thermal ALD of TiN on N/Ti-terminated TiN(100) from TiCl4, then NH3 (doses: 10 Pa for 2 s then 100 Pa for 10 s, with 5 s purges) was studied in a mean-field microkinetic model on optB88-vdW//rev-vdW-DF2 (worse than guessing on published processes) (remark: this model missed its lab check; the model lacks some of a nitride's states, so a lack of growth may be false; no growth of TiN; that may be false, as this functional puts deposition too far uphill), where its net N GPC at 400 °C equals 0.00 atoms/nm² and its net Ti GPC at 400 °C equals 0.00 atoms/nm².